First-principles data

Within TM, NbSn2 [No. 140] is found to have an electronic density of states near the Fermi level (within about 0.2 eV) of 0.623 states/eV per atom.
orthorhombic Cu2GeSe3 [No. 44] was studied in rSCAN, where its electronic density of states near the Fermi level (within about 0.2 eV) equals 0.129 states/eV per atom.
PbSe4SnZn2 [No. 160] was studied in DFT-PBEsol, where its electronic density of states near the Fermi level (within about 0.2 eV) equals 0.103 states/eV per atom.
Within DFT-PBEsol, Co3Ga2Ni3 [No. 47] is found to have an electronic density of states near the Fermi level (within about 0.2 eV) of 1.093 states/eV per atom, a spin polarization ratio near the Fermi energy of -71.01 % and a highest spin magnetic moment among all atomic sites of 1.466 μ_B.